First-principles data

Zr8NiRuGa2 intermetallic (No. 89) by DFT-PBEsol => wavenumber of the lowest-lying optical phonon at the Brillouin zone centre (negative if imaginary) 47.11 cm⁻¹
CsFeO6I (P312), at 5 GPa by DFT-HSE06 => magnetization M 0.22 μB per atom
WHf2S4Se2 (No. 156) by mBEEF => density of states within about 0.2 eV of the Fermi energy 0.221 states/eV per atom
PdNiSn4 intermetallic (No. 123) by BLYP => density of states within about 0.2 eV of the Fermi energy 0.499 states/eV per atom
GeSiO3 (No. 13) by DFT-PBEsol (remark: without LO-TO splitting) => top zone-centre optical mode 1165 cm⁻¹
CaV2O6 (P4/mmm), on the lattice of CaTa2O6 by DFT-PBEsol => density of states within about 0.2 eV of the Fermi energy 0.227 states/eV per atom
HfTi7N8O4 (No. 44) by DFT-r2SCAN => average volume per atom 14.5 Å^3/atom
NpIr2Ge2 (neptunium iridium germanide) (No. 139) by SevenNet-l3i5 (machine-learned potential) => average volume per atom 18.1 Å^3/atom
Mo4Rh8Co3Ni (Cm) by r²SCAN+rVV10 => magnetization M 0.29 μB per atom
Ca5Ag4Al intermetallic (No. 123) by DFT-r2SCAN => incompressibility 41 GPa
manganese disulphide (No. 164), (0001) biaxial strain, ε = +2.4% by rev-vdW-DF2 => unit-cell parameter a 3.398 Å, c lattice constant 5.229 Å, ρ_calc 3.782 g cm⁻³, average nearest-neighbor distance ⟨d_NN⟩ 2.341 Å, shortest bond length from S to its first coordination sphere 2.341 Å, d_max from S to its first coordination shell 2.341 Å; vs measured: unstrained MnS2 (hauerite (pyrite type), Pa-3): density = 3.463 g/cm³ (natural mineral, specific gravity)
Mg2CdGeS4 (No. 8) by rev-vdW-DF2 => average volume per atom 19.0 Å^3/atom
La2Cu2ZnCd intermetallic (No. 164) by DFT-r2SCAN => average volume per atom 22.8 Å^3/atom
Ag7In3 intermetallic (No. 12) by vdW-DF2 (remark: doubtful: it includes the strain energy of another functional's geometry) => formation enthalpy 0.16 eV per atom
SiI3F (No. 62), pressurized to 4.5 GPa by PBEsol+D3 => calculated bandgap energy 2.72 eV
BaSr3Pt4Te4 (barium strontium platinum telluride) (No. 12), -1% [010] uniaxial strain by DFT-PBEsol => energy relative to the unstrained structure 0.647 meV atom⁻¹, longitudinal stress in uniaxial tension (+) or compression (−) -0.833 GPa
Pt7Ni (Fm-3m), no spin by DFT-r2SCAN => density of states within about 0.4 eV of the Fermi energy 1.595 states/eV per atom
Hf2TiS2Se4 (No. 164) by r²SCAN+rVV10 => unit-cell parameter a 3.648 Å, c lattice constant 18.08 Å, ρ_calc 6.252 g cm⁻³, average nearest-neighbor distance ⟨d_NN⟩ 2.589 Å
MgPt5Pd2 intermetallic (No. 139) by DFT-PBEsol => calculated bandgap energy 0.00 eV
vanadium(II) oxide (No. 129) by r²SCAN+rVV10 => density of states within about 0.2 eV of the Fermi energy 0.678 states/eV per atom, average v_F 3.777 10⁵ m/s
InBPSb (P3m1) by BEEF-vdW (remark: without LO-TO splitting) => top zone-centre optical mode 638 cm⁻¹
H6NiO3F3 (No. 160) by DFT-r2SCAN => magnetization M 0.08 μB per atom
Ta3CrAl2C2 (P3m1), +1% biaxial strain in the (0001) plane by HISS => average volume per atom 13.4 Å^3/atom
ordered Ba0.5Sr0.5Ni3 (No. 166), pressurized to 2 GPa by DFT-PBEsol => density of states within about 0.2 eV of the Fermi energy 0.904 states/eV per atom